First-principles data

Compound, Space group, Case, Theory, Remark, E_form [eV]
Au3In2Sb, C2/m, "neutral Sb-on-Au antisite (site 2 of 2), 36-atom cell, from the pure elements", DFT-HSE06, doubtful: it includes the strain energy of another functional's geometry, 0.99
monoclinic Hf₃S₂SeTe₃, Cm, "point defect V_Hf[0] (next to 3 S, 2 Se and 1 Te), supercell size: 27 atoms, reference: pure elements", optB88-vdW, doubtful: it includes the strain energy of another functional's geometry, 5.36
orthorhombic Ca₂PtPdSn₄, Amm2, "point defect V_Pd[0], supercell size: 32 atoms, reference: pure elements", DFT-r2SCAN, -, 1.89
monoclinic Au₃InGaSn, P2₁/m, "point defect V_Au[0] (next to 3 Au, 3 Ga, 3 In and 1 Sn), supercell size: 24 atoms, reference: pure elements", r²SCAN+SOC, doubtful: it includes the strain energy of another functional's geometry, 0.96
Ru4Al3B2, P4/mmm, "neutral Al vacancy (next to 2 Al, 4 B and 8 Ru), 36-atom cell, from the pure elements", SevenNet-l3i5 (machine-learned potential), -, 2.24
trigonal Mg₃Y₃AgZn₂, P31m, "point defect Zn_Y[0], supercell size: 27 atoms, reference: pure elements", MACE-MPA-0 (machine-learned potential), -, 1.43
tetragonal In₂Ga₃As₄Sb, I4̄m2, "point defect Ga_In[0], supercell size: 30 atoms, reference: pure elements", DFT-r2SCAN, -, -0.16
cubic RuPdGa₂, Fm3̄m, "point defect Ga_Pd[0], supercell size: 32 atoms, reference: pure elements", DFT-PBEsol, -, 2.53
tetragonal Cs₂NiCl₅, I4mm, "point defect V_Cl[0] (site 1 of 2), supercell size: 32 atoms, reference: pure elements", SevenNet-l3i5 (machine-learned potential), -, -0.08
tetragonal Ca₄Sb₂S, I4̄2d, "point defect V_Ca[0], supercell size: 28 atoms, reference: pure elements", DFT-HSE06, doubtful: it includes the strain energy of another functional's geometry, 3.43
orthorhombic SnGe₅Si₂, Amm2, "point defect V_Ge[0] (site 3 of 4), supercell size: 32 atoms, reference: pure elements", DFT-PBEsol, doubtful: a label or description may not fit the structure that was computed, 1.22
orthorhombic HfW₂TiO₈, Cmm2, "point defect Hᵢ[0], supercell size: 24 atoms, reference: pure elements", LAK, doubtful: it includes the strain energy of another functional's geometry, 1.26
ScCo4Zn, F-43m, "neutral Co-on-Zn antisite, 24-atom cell, from the pure elements", r²SCAN+rVV10, doubtful: it includes the strain energy of another functional's geometry, 0.50
tetragonal InAl₂NP₂, I4̄m2, "point defect Al_P[0], supercell size: 30 atoms, reference: pure elements", DFT-PBEsol, -, 3.32
tetragonal Nb₂CrMn, P4/mmm, "point defect V_Mn[0], supercell size: 32 atoms, reference: pure elements", SCAN+rVV10, doubtful: it includes the strain energy of another functional's geometry, 2.18
triclinic GeBiTe₃, P1̄, "point defect V_Te[0] (3-fold site), supercell size: 30 atoms, reference: pure elements", rVV10, -, 0.62
monoclinic Zr₄Mo₄CN₇, Pm, "point defect Nᵢ[0], supercell size: 32 atoms, reference: pure elements", r²SCAN+rVV10, -, 0.30
cubic Cr₂Ru, Fd3̄m, "point defect V_Cr[0], 24-atom simulation cell, Ru-rich chemical potentials", r²SCAN+SOC, doubtful: it includes the strain energy of another functional's geometry, 1.83
Cd2SnS2Se, P3m1, "neutral Sn vacancy, 24-atom cell, from the pure elements", DFT-PBEsol, doubtful, 0.98
Mg4Au5Al, P4/mmm, "neutral Al vacancy, 40-atom cell, from the pure elements", BEEF-vdW, doubtful: it includes the strain energy of another functional's geometry, 0.09
TaTe2H, R3m, "neutral H interstitial, 28-atom cell, from the pure elements", PET-OMat-S+D3(BJ) (machine-learned potential), -, 1.02
trigonal Cd₄Hg₂SeTe₅, P3m1, "point defect Te_Hg[0] (next to 1 Se and 3 Te), supercell size: 36 atoms, reference: pure elements", r²SCAN+SOC, doubtful: it includes the strain energy of another functional's geometry, 1.73
Ga5Al3As2Sb6, Pm, "neutral Sb-on-Ga antisite (site 5 of 5), 32-atom cell, from the pure elements", rSCAN, doubtful: it includes the strain energy of another functional's geometry, 1.68
Y8Sn5Bi, I-4, "neutral Bi-on-Y antisite (site 1 of 2), 28-atom cell, from the pure elements", r²SCAN+SOC, doubtful: it includes the strain energy of another functional's geometry, 1.87